Computed values

KNa2P [Fm-3m] / rSCAN / atomic volume 23.1 Å^3/atom
IrRu3 [P6_3/mmc] / SevenNet-l3i5 (machine-learned potential) / atomic volume 14.1 Å^3/atom